Calculated properties

[r2SCAN+rVV10] TaP (103) [I41md]/La2SiO5 (10-1) [P21/c] stack: d_min (film–substrate) = 1.96 Å, dipole potential step across the interface = 1.76 eV
[r²SCAN] amorphous SiO2/largely crystalline HfO2 with an oxide layer whose cations are 75% Ta and 25% Cs (remark: a learned potential made the glass): threshold voltage shift = -0.837 V, change in thickness on adding the layer = 3.446 Å, energy per cation relative to the crystalline oxide = -0.528 eV